Calculated properties

| Crystal | System | Functional | Remark | Mean optical dielectric constant |
|---|---|---|---|---|
| tetragonal (P42/nmc) ZrO2 doped with 12.5 at.% Ti (cation basis) | clamped to the polar phase's (001) plane at -2% biaxial strain, in its own lowest orientation, one quasi-random Zr28Ti4O64 cell | DFT (LDA) | not checked against measurements | 5.80 |